Simulation summary

According to r²SCAN+rVV10, monoclinic C4H6N6Se3 (C2/c, no. 15) has a directionally averaged hole effective mass (harmonic mean) of 1.839 m₀.
At the DFT (r2SCAN) level, Mg2WO5 (Cmcm) shows a directionally averaged hole effective mass (harmonic mean) of 1.769 m₀ and a median energy of optical transitions of 6.752 eV.
At the DFT (r2SCAN) level, orthorhombic SrCaMgPAs (Cmc2_1, no. 36) (ε_biax = +1.2% in the (100) plane) (remark: doubtful: two programs disagree under PBEsol) shows a directionally averaged hole effective mass (harmonic mean) of 0.822 m₀.
At the DFT-PBEsol level, monoclinic KH3NBr (P2_1, no. 4) (remark: doubtful) shows a directionally averaged hole effective mass (harmonic mean) of 5.302 m₀.